Calculated properties

formula  space group  case  functional  result  experiment
Al2 As1 P2 Sb1 Tl2  Pmm2  1 + 1 superlattice  r2SCAN  calculated density 5.604 g/cm3; average nearest-neighbor distance ⟨dNN⟩ 2.538 Å; a 4.212 Å; b-axis length 4.231 Å; c 11.99 Å; As–neighbour distance averaged over the 4 closest atoms 2.589 Å  -
Cd1 Mg1 Se2  P4/mmm  -  PBEsol  calculated electronic band gap 0.0 eV  -
In1 La2 Ni4 Pb1  Pmm2  1 + 1 superlattice  r2SCAN  ΔHf -0.4 eV atom⁻¹  -
Ta5VPdAu  Pmm2  3 + 3 superlattice  r2SCAN  ΔHf -0.1 eV atom⁻¹  -
Al2 As1 Sb1  Cmmm  1 + 1 superlattice  r2SCAN  strong-absorption onset (α = 10 μm⁻¹) 2.751 eV; spectral reflectance at 589 nm 30.70 %; index of refraction at 589 nm 3.483; k at 589 nm 0.069; index of refraction at 193 nm 1.153; k at 193 nm 2.590  -
lutetium oxybromide  -  nanosheet, two layers, parallel, Br over Lu  r2SCAN+D3(BJ)  bilayer binding energy 0.250 J m⁻²  -
δ-AuSn  P63/mmc  -  PBEsol  elastic tensor component C33 165.2 GPa; elastic tensor component C44 27.98 GPa; νH 0.381; isotropic aggregate VP 3.230 km s⁻¹; S-wave velocity of the polycrystalline material 1.416 km s⁻¹; θD from elastic constants 168.4 K  Poisson's ratio 0.3 (δ, polycrystal, resonance)
Ge1 Ru2 Si1  Fm3̄m  1 + 1 superlattice  HSE06  ΔHf -0.6 eV atom⁻¹  -